Simulation summary

formula, system, theory, remark, result
gas-phase reaction VBr → V + Br, -, CCSD(T)//PBE0-D3(BJ), a ground state's spin is unsure; a large T1 diagnostic, bond dissociation enthalpy at 298 K 345.4 kJ/mol
gas-phase reaction CoCl(CO)4 → Co(CO)4 + Cl, -, ωB97M-V//PBE0-D3(BJ), a ground state's spin is unsure, bond dissociation enthalpy at 298 K 246.9 kJ/mol; Gibbs energy of reaction at 298 K and 1 bar 205 kJ/mol; Gibbs energy of reaction at 500 K and 1 bar 176 kJ/mol; Gibbs energy of reaction at 700 K and 1 bar 147 kJ/mol
gas-phase reaction IrCp(chd) → Ir(chd) + Cp, "chd: 1,3-cyclohexadiene", ωB97M-V//PBE0-D3(BJ), not checked against measurements, bond dissociation enthalpy at 298 K 534.1 kJ/mol; Gibbs energy of reaction at 298 K and 1 bar 469 kJ/mol; Gibbs energy of reaction at 500 K and 1 bar 424 kJ/mol; Gibbs energy of reaction at 700 K and 1 bar 379 kJ/mol
gas-phase reaction SiH3(NHMe) → SiH3 + NHMe, -, CCSD(T)//PBE0-D3(BJ), not checked against measurements, bond dissociation enthalpy at 298 K 398.0 kJ/mol
gas-phase reaction Sc(SH)3 → Sc(SH)2 + SH, -, ωB97M-V//PBE0-D3(BJ), not checked against measurements, bond dissociation enthalpy at 298 K 377.2 kJ/mol; Gibbs energy of reaction at 298 K and 1 bar 331 kJ/mol; Gibbs energy of reaction at 500 K and 1 bar 299 kJ/mol; Gibbs energy of reaction at 700 K and 1 bar 268 kJ/mol
gas-phase reaction BiCl2(OSiMe3) → BiCl2 + OSiMe3, -, r2SCAN-D4//PBE0-D3(BJ), not checked against measurements, bond dissociation enthalpy at 298 K 309.4 kJ/mol
gas-phase reaction SeMe(NEtMe) → SeMe + NEtMe, -, CCSD(T)//PBE0-D3(BJ), not checked against measurements, bond dissociation enthalpy at 298 K 204.9 kJ/mol
gas-phase reaction Cr(CO)4 → Cr(CO)3 + CO, -, ωB97M(2)//PBE0-D3(BJ), this method missed its lab check; far from the other functionals; a ground state's spin is unsure, bond dissociation enthalpy at 298 K 256.7 kJ/mol
gas-phase reaction SiF3(StBu) → SiF3 + StBu, -, ωB97M-V//PBE0-D3(BJ), not checked against measurements, bond dissociation enthalpy at 298 K 401.9 kJ/mol; Gibbs energy of reaction at 298 K and 1 bar 349 kJ/mol; Gibbs energy of reaction at 500 K and 1 bar 311 kJ/mol; Gibbs energy of reaction at 700 K and 1 bar 273 kJ/mol
the gas-phase reaction AlMeCl2(NCMe) → AlMeCl2 + MeCN, NCMe: acetonitrile, r2SCAN-D4//PBE0-D3(BJ), this method missed its lab check, bond dissociation enthalpy at 298 K 102.3 kJ/mol
gas-phase reaction WEt5 → WEt4 + Et, -, PBE0-D3(BJ), -, bond dissociation enthalpy at 298 K 148.7 kJ/mol; reaction entropy at 298 K and 1 bar 207 J/(mol K)
the gas-phase reaction Cu(nacnac)(C2Me2) → Cu(nacnac) + butyne, "C2Me2: 2-butyne, butyne: 2-butyne, nacnac: N,N'-dimethyl-2,4-pentanediiminato", r2SCAN-D4//PBE0-D3(BJ), this method missed its lab check, bond dissociation enthalpy at 298 K 150.0 kJ/mol
the gas-phase reaction In(SiMe3)Cl2 → InCl2 + SiMe3, -, ωB97M(2)//PBE0-D3(BJ), not checked against measurements, bond dissociation enthalpy at 298 K 279.7 kJ/mol
gas-phase reaction SeMe(hmds) → SeMe + hmds, hmds: bis(trimethylsilyl)amido, r2SCAN-D4//PBE0-D3(BJ), not checked against measurements, bond dissociation enthalpy at 298 K 237.4 kJ/mol
gas-phase reaction AlMe2(CF3) → AlMe(CF3) + Me, -, ωB97M-V//PBE0-D3(BJ), not checked against measurements, bond dissociation enthalpy at 298 K 359.6 kJ/mol; Gibbs energy of reaction at 298 K and 1 bar 317 kJ/mol; Gibbs energy of reaction at 500 K and 1 bar 286 kJ/mol; Gibbs energy of reaction at 700 K and 1 bar 255 kJ/mol
gas-phase reaction BiMe2(NEtMe) → BiMe2 + NEtMe, -, CCSD(T)//PBE0-D3(BJ), not checked against measurements, bond dissociation enthalpy at 298 K 186.6 kJ/mol
gas-phase reaction InCl2(SMe) → InCl2 + SMe, -, PBE0-D3(BJ), not checked against measurements, bond dissociation enthalpy at 298 K 263.0 kJ/mol; reaction entropy at 298 K and 1 bar 159 J/(mol K)
the gas-phase reaction SnCl4(OH2) → SnCl4 + H2O, -, r2SCAN-D4//PBE0-D3(BJ), not checked against measurements, bond dissociation enthalpy at 298 K 30.6 kJ/mol
gas-phase reaction ReCp(CO)2(NMe3) → ReCp(CO)2 + NMe3, -, ωB97M-V//PBE0-D3(BJ), not checked against measurements, bond dissociation enthalpy at 298 K 176.3 kJ/mol; Gibbs energy of reaction at 298 K and 1 bar 121 kJ/mol; Gibbs energy of reaction at 500 K and 1 bar 82 kJ/mol; Gibbs energy of reaction at 700 K and 1 bar 44 kJ/mol
the gas-phase reaction GeH3(OMe) → GeH2(OMe) + H, -, ωB97M-V//PBE0-D3(BJ), -, bond dissociation enthalpy at 298 K 343.0 kJ/mol; Gibbs energy of reaction at 298 K and 1 bar 306 kJ/mol; Gibbs energy of reaction at 500 K and 1 bar 281 kJ/mol; Gibbs energy of reaction at 700 K and 1 bar 255 kJ/mol
gas-phase reaction BiEtCl2 → BiCl2 + Et, -, ωB97M-V//PBE0-D3(BJ), not checked against measurements, bond dissociation enthalpy at 298 K 197.7 kJ/mol; Gibbs energy of reaction at 298 K and 1 bar 142 kJ/mol; Gibbs energy of reaction at 500 K and 1 bar 104 kJ/mol; Gibbs energy of reaction at 700 K and 1 bar 65 kJ/mol
gas-phase reaction Ni(CO)3(CNMe) → Ni(CO)3 + CNMe, CNMe: methyl isocyanide, CCSD(T)//PBE0-D3(BJ), -, bond dissociation enthalpy at 298 K 140.3 kJ/mol
the gas-phase reaction TiI → Ti + I, -, ωB97M(2)//PBE0-D3(BJ), a ground state's spin is unsure, bond dissociation enthalpy at 298 K 279.3 kJ/mol
gas-phase reaction Ti(SiMe3)(NMe2)3 → Ti(NMe2)3 + SiMe3, -, ωB97M(2)//PBE0-D3(BJ), not checked against measurements, bond dissociation enthalpy at 298 K 242.5 kJ/mol
gas-phase reaction TiCl3(OSiMe3) → TiCl3 + OSiMe3, -, CCSD(T)//PBE0-D3(BJ), not checked against measurements, bond dissociation enthalpy at 298 K 484.2 kJ/mol
gas-phase reaction SBr → S + Br, -, PBE0-D3(BJ), not checked against measurements, bond dissociation enthalpy at 298 K 255.0 kJ/mol; reaction entropy at 298 K and 1 bar 98 J/(mol K)
gas-phase reaction Zn(acac)2(AsH3) → Zn(acac)2 + AsH3, acac: acetylacetonato, ωB97M(2)//PBE0-D3(BJ), not checked against measurements; a ligand is only loosely held, bond dissociation enthalpy at 298 K 11.8 kJ/mol
gas-phase reaction CuCp(SMe2) → CuCp + Me2S, -, r2SCAN-D4//PBE0-D3(BJ), this method missed its lab check, bond dissociation enthalpy at 298 K 193.3 kJ/mol
gas-phase reaction In(SH)3 → In(SH)2 + SH, -, ωB97M-V//PBE0-D3(BJ), not checked against measurements, bond dissociation enthalpy at 298 K 303.3 kJ/mol; Gibbs energy of reaction at 298 K and 1 bar 257 kJ/mol; Gibbs energy of reaction at 500 K and 1 bar 224 kJ/mol; Gibbs energy of reaction at 700 K and 1 bar 192 kJ/mol
gas-phase reaction CoCp(C2Me2)(CO) → CoCp(C2Me2) + CO, C2Me2: 2-butyne, PBE0-D3(BJ), this method missed its lab check; a ground state's spin is unsure, bond dissociation enthalpy at 298 K 83.3 kJ/mol; reaction entropy at 298 K and 1 bar 178 J/(mol K)
gas-phase reaction Si(OMe)3(OSiMe3) → Si(OMe)3 + OSiMe3, -, r2SCAN-D4//PBE0-D3(BJ), not checked against measurements, bond dissociation enthalpy at 298 K 565.2 kJ/mol
gas-phase reaction SiF3(NEtMe) → SiF3 + NEtMe, -, PBE0-D3(BJ), not checked against measurements, bond dissociation enthalpy at 298 K 418.5 kJ/mol; reaction entropy at 298 K and 1 bar 186 J/(mol K)